Computed values

crystal  space group  theory  Debye temperature derived from elastic moduli [K]
KAuSe  Pnma, No. 62  PET-MAD-S 1.6 (machine-learned potential)  100.9
Nb5Cu  Cmmm, No. 65  PBEsol  324.4
CsCuAlF6  C2, No. 5  PBEsol  259.5
ScLiSe2  P-3m1  PBEsol  340.2
hydrophilite (CaCl2)  -  r2SCAN  271.8
PtPdAg4  Pmmm  HSE06  235.0
SrPb4S5  Immm  MACE-MPA-0 (machine-learned potential)  218.5
ZrIn2Si  I4/mmm, No. 139  HSE06  305.7
Ag2PbTe3  Imm2  LDA  135.5
Ca6PtAg  Amm2  PBEsol  197.4
Ta2W2Ru  C2/m, No. 12  PBEsol  344.1
RbLi2ScSb2  P-3m1, No. 164  LDA  270.9
LiCuInAlS4  I-4, No. 82  PBEsol  320.8
SnPb3S8  R-3, No. 148  PET-OMat-S (machine-learned potential)  157.5
YTiRh2  P4/mmm, No. 123  PBEsol  309.6
LaScNi2Al4  Amm2, No. 38  PBEsol  379.9